* Sc2GaAlN4 [Pm], neutral Al interstitial, 32-atom cell, from the pure elements: SevenNet-l3i5 (machine-learned potential) defect formation enthalpy ΔH<sub>f</sub> 2.70 eV